First-principles data

With r2SCAN+rVV10, we obtain for a loss peak (mostly the O-H stretch of hydrogen-bonded OH bonded to Hf and Si) in the infrared difference spectrum (after less before, reacting groups only, field normal to the surface, 20 cm-1 line width) of the step O-H* + O-HfCl3* → (O)2HfCl2* + HCl (earlier: HfCl4 binds at O-H and loses Cl as HCl) on amorphous SiO<sub>2</sub> surface carrying 4.1 × 10¹⁴ OH/cm² (1.5 nm² cell) (remark: not checked against measurements; one small patch, and a learned potential made the glass; the product may have lower forms) an IR intensity loss per cell (equivalent single line of the same peak height) of 96 km/mol.
Calculations on a loss peak (mostly the Si-H stretch of SiH bonded to three Si) in the infrared difference spectrum (after less before, reacting groups only, field normal to the surface, 20 cm-1 line width) of the step Si-H* + HfCl4 → Si-HfCl3* + HCl on Si(111) slab with a single H atom adsorbed on every top-layer atom (1.2 nm² cell) with r2SCAN+rVV10 (remark: not checked against measurements; this method's intensities are noisy on Si and Ge, and weak ones by twofold or more; the product may have lower forms) yield an IR intensity loss per cell (equivalent single line of the same peak height) of 15 km/mol.
Calculations on a loss peak (mostly the scissor of NH2 bonded to Si) in the infrared difference spectrum (after less before, reacting groups only, field normal to the surface, 20 cm-1 line width) of the step N-H* + Hf(NEtMe)4 → N-Hf(NEtMe)3* + HNEtMe on β-Si<sub>3</sub>N<sub>4</sub>(0001) with surface densities of 6.0 nm⁻² for NH<sub>2</sub> and 6.0 nm⁻² for NH (1.5 nm² cell) with r2SCAN+rVV10 (remark: not checked against measurements; the product may have lower forms) yield an IR intensity loss per cell (equivalent single line of the same peak height) of 120 km/mol.
Calculations on a loss peak (mostly the O-H stretch of hydrogen-bonded OH bonded to two Hf) in the infrared difference spectrum (after less before, reacting groups only, field normal to the surface, 20 cm-1 line width) of the step Mo(CO)6 → Mo(CO)5* + CO on hydroxylated m-HfO<sub>2</sub>(-111) with 2.3 terminal and 2.3 bridging OH groups per nm² (1.3 nm² cell) with r2SCAN+rVV10 (remark: not checked against measurements; the product may have lower forms) yield an IR intensity loss per cell (equivalent single line of the same peak height) of 38 km/mol.
With r2SCAN+rVV10, we obtain for a loss peak (mostly the O-H stretch of hydrogen-bonded OH bonded to two Al) in the infrared difference spectrum (after less before, reacting groups only, field normal to the surface, 20 cm-1 line width) of the step O-MoF5* + H2O → O-MoF4(OH)* + HF (earlier: MoF6 binds at O-H and loses F as HF) on hydroxylated α-Al<sub>2</sub>O<sub>3</sub>(0001) with a bridging OH density of 15.3 nm⁻² (1.4 nm² cell) (remark: not checked against measurements; the product may have lower forms) an IR intensity loss per cell (equivalent single line of the same peak height) of 51 km/mol.
Calculations on a loss peak (mostly the Ge-H stretch of GeH bonded to three Ge) in the infrared difference spectrum (after less before, reacting groups only, field normal to the surface, 20 cm-1 line width) of the step I* + H* → HI(g) (at facing atoms of two dimer rows (Ge-I and Ge-H)) on otherwise bare Ge(001)-2×1 (2.6 nm² cell) with r2SCAN+rVV10 (remark: not checked against measurements; this method's intensities are noisy on Si and Ge, and weak ones by twofold or more; the product may have lower forms) yield an IR intensity loss per cell (equivalent single line of the same peak height) of 16 km/mol.